Calculations on solid W(C8H10)(CO)3 (C8H10 has SMILES Cc1cccc(C)c1) (molecular crystal, space group P21/m, 2 formula units per primitive cell, hypothetical packing copied from the Cr analogue) with rev-vdW-DF2 (remark: this method missed its lab check on differences between like compounds; probably too high, as the crystal has no thermal expansion or disorder) yield a molar entropy of sublimation at T = 298 K and p = 1 bar of 208 J/(mol K).
With rev-vdW-DF2, we obtain for the sublimation Al2(C2H7N2)2(Me)4(s) → Al2(C2H7N2)2(Me)4(g) (C2H7N2 has SMILES CN(C)[NH-]) (molecular solid of P1̄ symmetry, primitive cell containing 1 formula unit, packing assumed from the corresponding gallium compound) (remark: this method missed its lab check on differences between like compounds; probably too high, as the crystal has no thermal expansion or disorder; a very soft mode may overstate the entropy and pressure) a molar entropy of sublimation at T = 298 K and p = 1 bar of 235 J/(mol K).